| compound | symmetry | system | method | result |
|---|---|---|---|---|
| TiN | - | - | PBE | mean density of states in a window of roughly ±0.4 eV centred on EF 0.393 states/eV per atom |
| VF3 | R-3c | Hf substituting for V, 25% Hf | BLYP | net μ_spin per cell 7 Bohr magnetons; largest single-site spin moment (m_max) 2.241 Bohr magnetons |
| Sn3S4Te2 | P3m1 | - | PBE+D3(BJ) | mean density of states in a window of roughly ±0.4 eV centred on EF 0.326 states/eV per atom |
| RuCoCu2 | P3m1 | - | PBEsol | mean density of states in a window of roughly ±0.2 eV centred on EF 0.953 states/eV per atom; average band velocity magnitude at EF 3.172 10⁵ m/s; spin polarisation of the electronic states near the Fermi level -18.74 %; largest single-site spin moment (m_max) 1.177 Bohr magnetons |